DFT results

At the ωB97M-V//r2SCAN+rVV10 level, HfCp(NMe2)3 adsorbed on 4H-SiC(0001), with one H on each top Si atom (molecularly adsorbed at 1.02 per nm²) (remark: not checked against measurements) shows an adsorption energy (negative if bound) of -0.78 eV.
According to DFT-r2SCAN, an O atom (bonded to 2 In and 1 Ga; 3.57 Å from the defect) at an O vacancy (charge 0; the missing O was bonded to 1 In and 2 Ga; nearest metals In at 1.7 Å, Ga at 1.8 Å, Ga at 2.5 Å, Ga at 3.3 Å and In at 3.4 Å) in amorphous ternary oxide containing indium and gallium in a mole ratio of 2 to 1 (remark: not checked against measurements; a learned potential made the glass; includes a lasting rearrangement of the glass; with the core hole its sign may differ) has an initial-state O 1s binding-energy shift (relative to its element's mean in the defect-free film) of 0.45 eV and an initial-state O 1s binding-energy shift (relative to the same atom without the defect) of 0.18 eV.
At the PBE0-D3(BJ)//ωB97X-D3(BJ) level, the gas-phase ion-pair formation e⁻ + InH2(NEtMe) → InH2⁻ + NEtMe⁺ (rearranged) + e⁻ (remark: not checked against measurements) shows a thermochemical threshold energy at 0 K of 6.49 eV.
According to rev-vdW-DF2, SiH adsorbed on the Si-terminated C54-TiSi2(111) surface precovered with 17.6 Si atoms/nm² (supercell area of 1.36 nm²) (remark: this method missed its lab check on clean surfaces; the surface itself rearranges; the layer rearranges into a lower form than its reference; an adsorbed state may be short-lived; the layer has a lower arrangement that the search missed; the search may have missed a lower arrangement of the layer) has a formation energy (against SiH4(g) and H2(g)) of -0.19 eV and a change in adsorption energy from the clean surface (positive if weaker) of -0.02 eV.
At the RPBE//rev-vdW-DF2 level, the reaction CH2CHC* → CHCHC* + H* on Si-terminated HfSi(210) (axes b < c < a) (remark: not checked against measurements) shows a reaction energy (each species adsorbed separately) of 0.43 eV.
At the rev-vdW-DF2//r2SCAN+rVV10 level, the etch step (*Si)2(*SiH)SiH + HCl(g) → (*Si)2(*SiH)SiCl + H2(g) (HCl replacing H) on Si(100) 2×1 with both atoms of every dimer bearing one H (1.18 nm² supercell) (remark: not checked against measurements) shows an adsorption energy before reaction (negative if bound) of -0.17 eV, a reaction energy (from the separated reactants to the separated products) of -0.85 eV, a reaction energy (from the separated reactants to the adsorbed products, before desorption) of -0.90 eV and a desorption energy of the gaseous product of 0.05 eV.
At the r2SCAN-D4//ωB97X-D3(BJ) level, the gas-phase dissociative ionization e⁻ + MoCl3(OEt) → MoCl2(OEt)⁺ + Cl + 2 e⁻ (remark: not checked against measurements) shows a thermochemical threshold energy at 0 K of 11.29 eV.
At the B2GP-PLYP-D3(BJ)//ωB97X-D3(BJ) level, the gas-phase dissociative ionization e⁻ + SnCl4(NMe3) → SnCl4⁺ + NMe3 + 2 e⁻ (remark: not checked against measurements) shows a thermochemical threshold energy at 0 K of 12.12 eV.
At the DFT-r2SCAN level, gallium arsenide [No. 216] (relaxed [100] tensile loading at a fixed hydrostatic pressure of 8 GPa, with the pressurized crystal as the stress and strain reference) (remark: past the first instability in r2SCAN) shows a transverse strain (along [010], at 27.5% tensile strain) of -6.9 %, a transverse strain (along [010], at 28.7% tensile strain) of -7.3 %, a transverse strain (along [010], at 30% tensile strain) of -7.7 % and a transverse strain (along [010], at 32.5% tensile strain) of -9.0 %.
At the r2SCAN on r2SCAN+rVV10 geometries level, a C atom (in a molecule with no bond to the surface; bonded to 3 H and Si; one of 3 alike) of intact adsorbed SiMe3(NMe2) on am-SiO2 with a surface OH concentration of 4.1 per nm² (coverage = 0.69/nm2) (remark: one small patch, and a learned potential made the glass; the surface is metastable, as it has a lower form) shows a Bader charge of C (ground state) of -0.67 e, a Bader charge of C (with the core hole, counting its charge) of -1.39 e, an adsorbate's gain of Bader electrons with the core hole (which overstates the charge transfer) of 0.04 and a range of the initial-state C 1s shifts over the like atoms (highest less lowest) of 0.07 eV.
At the ωB97M-V//r2SCAN+rVV10 level, InCl3 on hydroxylated β-Ga2O3(010) carrying 5.8 on-top and 5.8 bridging OH groups per square nanometre (molecularly adsorbed at 0.73 per nm²) (remark: not checked against measurements; counts from the monomer, though the vapour can be largely dimers) shows an adsorption energy (negative if bound) of -2.65 eV.
At the ωB97M-V//ωB97X-D3(BJ) level, gas-phase fragmentation of the GeOCl2⁻ anion to O⁻ and neutral GeCl2 (remark: not checked against measurements; unsure, as CCSD(T) disagrees) shows a dissociation energy at 0 K of 4.28 eV.
At the HSE06-D3//r2SCAN+rVV10 level, HfI4(ads) on freestanding ML-MoS2 (molecularly adsorbed at 0.72 per nm²) (remark: not checked against measurements) shows an adsorption energy (negative if bound) of -1.10 eV.
According to RPBE, pseudomorphic Os on bare ZrN(100) (remark: the same calculation in r2SCAN+rVV10 missed its lab check on wetting) has an energy per atom to add monolayer 1 from the unstrained bulk metal (negative if it wets) of 2.46 eV, an energy per atom to add monolayer 2 from the unstrained bulk metal of 0.14 eV, an energy per atom to add monolayer 3 from the unstrained bulk metal of 0.58 eV, a change in surface energy from the first monolayer, against the bulk metal of 3.76 J/m² and a binding energy per atom of the first monolayer against free atoms (positive if bound) of 5.14 eV.
According to DFT-PBEsol, polar orthorhombic HfO2 whose cation sites are 12.5% Gd and 6.25% Ge, with 3.12% of the O sites vacant to compensate (fully relaxed, single Hf26Gd4Ge2O62 SQS) (remark: not checked against measurements) has a lattice constant a of 5.234 Å, a lattice constant b of 5.081 Å and a lattice constant c of 5.097 Å.
According to DFT-r2SCAN, Pt2Al3 [P-3m1] has a lattice constant a of 4.211 Å and a lattice constant c of 5.193 Å. Experimentally, it has a = 4.209 Å (hexagonal).